First-principles data

Ta(CH3)3Cl2* on Si-terminated TaSi2(10-12) | RPBE//rev-vdW-DF2 (remark: the same calculation in rev-vdW-DF2 missed its lab check) | adsorption energy (negative if bound) 0.88 eV | formation energy (against Ta(s), CH4(g), HCl(g) and H2(g)) 1.94 eV
Si(CH3)3(OC(CF3)(CHC(CF3)(O)))(ads) on Cu(111) | RPBE//rev-vdW-DF2 (remark: the same calculation in rev-vdW-DF2 missed its lab check) | adsorption energy (negative if bound) 1.70 eV | formation energy (against CH4(g), SiH4(g), H2O(g), HF(g) and H2(g)) 13.81 eV
phenol adsorbed on α-cristobalite SiO2(101) with 2.4 OSiMe3 and 2.4 OH per nm², coverage 0.61 per nm², intact | ωB97M-V//r²SCAN+rVV10 (remark: not checked against measurements; distant slab atoms move, so it may depend on the cell's size; one of several forms of this termination) | adsorption energy (negative if bound) -0.96 eV
H2S on Si(100)-(2×1) with each dimer atom capped by a single Cl, associative (non-dissociative) adsorption at 0.85 nm⁻² | HSE06-D3//r²SCAN+rVV10 (remark: not checked against measurements) | adsorption energy (negative if bound) -0.18 eV
RuCpEt(CO)2 adsorbed on Mo(110), with half a layer of O in threefold hollows (2×1), coverage 0.89 per nm², intact | r²SCAN+rVV10 (remark: not checked against measurements) | adsorption energy (negative if bound) -1.51 eV
adsorbed Cl atom on Co/Si-terminated CoSi(100) in the presence of preadsorbed Si (15.4 atoms nm⁻²), supercell area of 1.17 nm² | rev-vdW-DF2 (remark: this method missed its lab check on clean surfaces; the surface itself rearranges; the layer rearranges into a higher form than its reference, and a lower one may exist) | adsorption energy (negative if bound) -3.65 eV | change in adsorption energy from the clean surface (positive if weaker) -0.20 eV
HCN/Rh(211) adsorption system | rev-vdW-DF2 (remark: this method missed its lab check) | adsorption energy (negative if bound) -2.24 eV | formation energy (against CH4(g), NH3(g) and H2(g)) 0.97 eV
HfCl4 adsorbed on fluorinated α-Al2O3(0001), with 5.1 terminal F and 5.1 bridging F per nm², coverage 0.73 per nm², intact | HSE06-D3//r²SCAN+rVV10 (remark: not checked against measurements) | adsorption energy (negative if bound) -1.17 eV
HBr adsorbed on Ru(0001), with a full layer of H in fcc hollows, coverage 0.99 per nm², intact | rev-vdW-DF2 (remark: not checked against measurements) | adsorption energy (negative if bound) -0.18 eV
H2 adsorbed on Ir(111) with an C precoverage of 3.9 nm⁻², supercell area of 1.03 nm² | optB88-vdW//rev-vdW-DF2 (remark: the same calculation in rev-vdW-DF2 missed its lab check on clean surfaces; an adsorbed state may be short-lived; only a state on top of the layer, and a chemisorbed one may have been missed) | adsorption energy (negative if bound) -0.06 eV
CH2F2 on the hydroxylated (001) facet of anatase-phase TiO2 carrying 4.7 terminal OH groups per nm², associative (non-dissociative) adsorption at 0.78 nm⁻² | ωB97M-V//r²SCAN+rVV10 (remark: not checked against measurements; the real surface's reconstruction is left out) | adsorption energy (negative if bound) -0.39 eV
SiHMe3 adsorbed on bare TiN(100), coverage 0.86 per nm², intact | r²SCAN+rVV10 (remark: this method missed its lab check) | adsorption energy (negative if bound) -0.73 eV
3-hexyne adsorbed on β-Si3N4(0001) with 6.0 F and 6.0 NH per nm², associative (non-dissociative) adsorption at 0.67 nm⁻² | HSE06-D3//r²SCAN+rVV10 (remark: not checked against measurements) | adsorption energy (negative if bound) -0.54 eV
octafluorocyclobutane adsorbed on fluorinated monoclinic HfO2(-111), with 18.3 F per nm², associative (non-dissociative) adsorption at 0.76 nm⁻² | HSE06-D3//r²SCAN+rVV10 (remark: not checked against measurements; the surface is metastable, as it has a lower form) | adsorption energy (negative if bound) -0.36 eV
MeOH adsorbed on bare monoclinic ZrO2(-111), coverage 0.75 per nm², intact | HSE06-D3//r²SCAN+rVV10 | adsorption energy (negative if bound) -1.40 eV
ZnCl2 bound to hydroxylated bixbyite-phase In2O3(111), areal density of bridging OH 3.4/nm², associative (non-dissociative) adsorption at 0.56 nm⁻² | RPBE-D3//r²SCAN+rVV10 (remark: not checked against measurements; a bond of the surface opens) | adsorption energy (negative if bound) -1.83 eV